{"compound": "α-cristobalite SiO2(101) with 4.9 single silanols per nm²", "system": "band of the Si-O stretch of OH bonded to Si (mixed with the motion of the slab's own bonds; 3 modes per cell) at the reacting site after the step Al-O-H* + HfCl4 → Al-O-HfCl3* + HCl (earlier: AlMe3 monomer binds at O-H and loses Me as CH4, then H2O replaces the grafted group's Me with OH, releasing CH4 (twice)), 1.6 nm² cell", "method": "rev-vdW-DF2", "remark": "such values missed their lab check in r2SCAN+rVV10; the product may have lower forms", "intensity-weighted ⟨ν̃_harm⟩ [1/cm]": 939}
{"compound": "hydroxylated monoclinic HfO2(-111) with terminal and bridging OH densities of 2.3 and 2.3 nm⁻² respectively", "system": "band of the skeletal bend at C bonded to Mo and O (mixed with the skeletal bend at Mo bonded to five C and O; the 2nd highest in wavenumber of 4 such; one mode per cell) at the reacting site after the step Mo(CO)6 → Mo(CO)5* + CO, cell area 1.3 nm²", "method": "DFT (PBEsol)", "remark": "such values missed their lab check in r2SCAN+rVV10; the product may have lower forms", "harmonic normal-mode frequency [1/cm]": 460}
{"compound": "β-Si3N4(0001) with 6.0 NH2 and 6.0 NH per nm²", "system": "band of the free N-H stretch of hydrogen-bonded NH2 bonded to Si (the lower in wavenumber of 2 such; one mode per cell) at the reacting site before the step N-H* + N-Hf(NH2)3* → (N)2Hf(NH2)2* + NH3 (earlier: HfCl4 binds at N-H and loses Cl as HCl, then NH3 replaces the grafted group's Cl with NH2, releasing HCl (three times)), 1.5 nm² cell", "method": "r²SCAN+rVV10", "remark": "such values missed their lab check in r2SCAN+rVV10", "harmonic normal-mode frequency [1/cm]": 3522, "ω_harm (D in place of H) [1/cm]": 2583}
{"compound": "otherwise hydrogen-terminated Si(110) surface", "system": "band of the Si-H stretch of SiH bonded to three Si (2 modes per cell) beside the reacting site before the step SiH3Cl(g) → SiH3* + Cl* (at two bonded surface atoms (bare Si and bare Si)), cell area 1.3 nm²", "method": "rev-vdW-DF2", "intensity-weighted ⟨ν̃_harm⟩ [1/cm]": 2069}